First-principles data

rhombohedral Al1 B6 Ba6 Bi1 O18 (R-3, No. 148) / hybrid DFT (HSE06) / calculated direct band gap 5.03 eV
cubic Ru1 Se1 Te1 (P2_13, No. 198) / hybrid DFT (HSE06) / calculated direct band gap 1.33 eV